{"formula": "tetragonal Zn3SeTe2", "sg": "#139", "xc": "PET-OMAD-S (machine-learned potential)", "shear modulus (Hill average) [GPa]": 27.86, "Young's modulus (Hill average) [GPa]": 73.64, "elastic constant C11 [GPa]": 100.3, "elastic constant C12 [GPa]": 66.68, "elastic constant C13 [GPa]": 43.31, "elastic constant C33 [GPa]": 112.4}
{"formula": "trigonal Zn4S3Te", "sg": "#156", "xc": "GGA-PBEsol", "shear modulus (Hill average) [GPa]": 30.50, "Young's modulus (Hill average) [GPa]": 79.68, "elastic constant C11 [GPa]": 112.0, "elastic constant C12 [GPa]": 49.89, "elastic constant C13 [GPa]": 40.01}
{"formula": "trigonal In3GaAl2P6", "sg": "#156", "xc": "GFN1-xTB (tight binding)", "shear modulus (Hill average) [GPa]": 30.03, "Young's modulus (Hill average) [GPa]": 78.70, "elastic constant C11 [GPa]": 110.5, "elastic constant C12 [GPa]": 47.03, "elastic constant C13 [GPa]": 44.37, "elastic constant C33 [GPa]": 130.9}
{"formula": "rhombohedral Ge9Si", "sg": "#160", "xc": "PET-OMAD-S (machine-learned potential)", "shear modulus (Hill average) [GPa]": 40.85, "Young's modulus (Hill average) [GPa]": 101.8, "elastic constant C11 [GPa]": 127.3, "elastic constant C12 [GPa]": 40.21, "elastic constant C13 [GPa]": 32.54, "elastic constant C33 [GPa]": 134.9}
{"formula": "K5Cl3Br2", "sg": "R-3m", "xc": "PET-OMAD-S (machine-learned potential)", "shear modulus (Hill average) [GPa]": 8.85, "Young's modulus (Hill average) [GPa]": 22.75, "elastic constant C11 [GPa]": 28.80, "elastic constant C12 [GPa]": 10.33, "elastic constant C13 [GPa]": 13.86, "elastic constant C33 [GPa]": 25.52}
{"formula": "rhombohedral Zr3V2CN4", "sg": "#166", "xc": "PET-OMat-S (machine-learned potential)", "shear modulus (Hill average) [GPa]": 132.5, "Young's modulus (Hill average) [GPa]": 335.0, "elastic constant C11 [GPa]": 401.9, "elastic constant C12 [GPa]": 150.2, "elastic constant C13 [GPa]": 152.5, "elastic constant C33 [GPa]": 415.2}
{"formula": "trigonal SnSi2", "sg": "#156", "xc": "GFN1-xTB (tight binding)", "shear modulus (Hill average) [GPa]": 30.26, "Young's modulus (Hill average) [GPa]": 78.89, "elastic constant C11 [GPa]": 107.9, "elastic constant C12 [GPa]": 42.51, "elastic constant C13 [GPa]": 42.29, "elastic constant C33 [GPa]": 135.1}
{"formula": "trigonal BAl3P2As2", "sg": "#156", "xc": "PET-OMAD-S (machine-learned potential)", "shear modulus (Hill average) [GPa]": 43.95, "Young's modulus (Hill average) [GPa]": 112.4, "elastic constant C11 [GPa]": 140.2, "elastic constant C12 [GPa]": 56.08, "elastic constant C13 [GPa]": 45.29, "elastic constant C33 [GPa]": 191.2}
{"formula": "trigonal Pb6SSe3Te2", "sg": "#156", "xc": "MACE-MPA-0 (machine-learned potential)", "shear modulus (Hill average) [GPa]": 21.37, "Young's modulus (Hill average) [GPa]": 54.81, "Poisson's ratio (Hill average)": 0.283, "longitudinal speed of sound in a polycrystal [km/s]": 3.008, "transverse speed of sound in a polycrystal [km/s]": 1.656, "elastic Debye temperature [K]": 174.2}
{"formula": "trigonal Ga3PAs2", "sg": "#156", "xc": "PET-MAD-S 1.6 (machine-learned potential)", "shear modulus (Hill average) [GPa]": 43.08, "Young's modulus (Hill average) [GPa]": 106.5, "elastic constant C11 [GPa]": 132.7, "elastic constant C12 [GPa]": 38.83, "elastic constant C13 [GPa]": 30.43, "elastic constant C33 [GPa]": 142.0}
{"formula": "Cd2Zn3Se2Te3", "sg": "Cm", "xc": "Stillinger-Weber (force field)", "shear modulus (Hill average) [GPa]": 25.58, "Young's modulus (Hill average) [GPa]": 66.78, "Poisson's ratio (Hill average)": 0.305, "longitudinal speed of sound in a polycrystal [km/s]": 4.003, "transverse speed of sound in a polycrystal [km/s]": 2.119, "elastic Debye temperature [K]": 232.1}
{"formula": "hexagonal InGaSe2", "sg": "#186", "xc": "DFT-LDA", "shear modulus (Hill average) [GPa]": 18.39, "Young's modulus (Hill average) [GPa]": 47.43, "elastic constant C11 [GPa]": 81.95, "elastic constant C12 [GPa]": 28.52, "elastic constant C13 [GPa]": 17.85}
{"formula": "orthorhombic Pb2ZrTiO6", "sg": "#25", "xc": "rVV10+U", "shear modulus (Hill average) [GPa]": 33.39, "Young's modulus (Hill average) [GPa]": 90.60, "Poisson's ratio (Hill average)": 0.356, "longitudinal speed of sound in a polycrystal [km/s]": 4.440, "transverse speed of sound in a polycrystal [km/s]": 2.097, "lab value": "PbZr0.5Ti0.5O3 (alloy): shear modulus 30 GPa (ceramic, sample possibly porous)"}
{"formula": "cubic Laves phase LaAl2", "sg": "Fd-3m", "xc": "PET-OMat-S (machine-learned potential)", "shear modulus (Hill average) [GPa]": 47.41, "Young's modulus (Hill average) [GPa]": 113.5, "elastic constant C11 [GPa]": 139.2, "elastic constant C12 [GPa]": 24.21, "elastic constant C44 [GPa]": 41.66, "lab value": "C11 144 GPa"}
{"formula": "Fe3Pd2", "sg": "I4/mmm", "xc": "PET-OMat-S (machine-learned potential)", "shear modulus (Hill average) [GPa]": 47.28, "Young's modulus (Hill average) [GPa]": 128.9, "Poisson's ratio (Hill average)": 0.363, "longitudinal speed of sound in a polycrystal [km/s]": 4.832, "transverse speed of sound in a polycrystal [km/s]": 2.240, "elastic Debye temperature [K]": 316.2}
{"formula": "BaYbMg4Bi4", "sg": "C2/m", "xc": "SevenNet-0 (machine-learned potential)", "shear modulus (Hill average) [GPa]": 11.01, "Young's modulus (Hill average) [GPa]": 29.37}
{"formula": "tetragonal Ga2PAs", "sg": "#115", "case": "in the unit cell of In2PAs", "xc": "DFT-LDA", "remark": "doubtful", "shear modulus (Hill average) [GPa]": 33.96, "Young's modulus (Hill average) [GPa]": 71.41, "elastic constant C11 [GPa]": 74.66, "elastic constant C12 [GPa]": -3.03, "elastic constant C13 [GPa]": 7.77, "elastic constant C33 [GPa]": 64.47}
{"formula": "cubic W6PtAl", "sg": "#200", "xc": "EAM (force field)", "shear modulus (Hill average) [GPa]": 126.1, "Young's modulus (Hill average) [GPa]": 329.2, "elastic constant C11 [GPa]": 510.4, "elastic constant C12 [GPa]": 167.8, "elastic constant C44 [GPa]": 102.5, "Poisson's ratio (Hill average)": 0.305}
{"formula": "orthorhombic GaAlNP", "sg": "#25", "xc": "PET-OMat-S (machine-learned potential)", "shear modulus (Hill average) [GPa]": 65.77, "Young's modulus (Hill average) [GPa]": 164.7}
{"formula": "orthorhombic Al4P3N", "sg": "#38", "xc": "DFT-LDA", "remark": "doubtful", "shear modulus (Hill average) [GPa]": 52.31, "Young's modulus (Hill average) [GPa]": 133.6, "Poisson's ratio (Hill average)": 0.277, "Vickers hardness (empirical estimate) [GPa]": 7.899, "longitudinal speed of sound in a polycrystal [km/s]": 8.060, "transverse speed of sound in a polycrystal [km/s]": 4.480}
{"formula": "tetragonal BaSrH4", "sg": "#123", "xc": "PET-MAD-S 1.6 (machine-learned potential)", "shear modulus (Hill average) [GPa]": 28.39, "Young's modulus (Hill average) [GPa]": 65.15, "elastic constant C11 [GPa]": 68.71, "elastic constant C12 [GPa]": 5.86, "elastic constant C13 [GPa]": 15.62, "elastic constant C33 [GPa]": 66.06}
{"formula": "trigonal ZrS2", "sg": "#164", "xc": "vdW-DF-cx", "shear modulus (Hill average) [GPa]": 29.86, "Young's modulus (Hill average) [GPa]": 72.11, "elastic constant C11 [GPa]": 142.9, "elastic constant C12 [GPa]": 28.52, "elastic constant C13 [GPa]": 10.61}
{"formula": "AsI3", "sg": "P-31m", "xc": "PBE+D3(BJ)", "shear modulus (Hill average) [GPa]": 7.11, "Young's modulus (Hill average) [GPa]": 18.02, "elastic constant C11 [GPa]": 36.94, "elastic constant C12 [GPa]": 8.70, "elastic constant C13 [GPa]": 3.13}
{"formula": "α-AlF3", "sg": "R-3c", "xc": "DFT-LDA", "remark": "doubtful: it relaxed to a cell whose proportions differ from the given one's by over 8%", "shear modulus (Hill average) [GPa]": 72.80, "Young's modulus (Hill average) [GPa]": 155.3, "elastic constant C11 [GPa]": 131.1, "elastic constant C12 [GPa]": -31.44, "elastic constant C13 [GPa]": 53.29, "elastic constant C33 [GPa]": 214.5}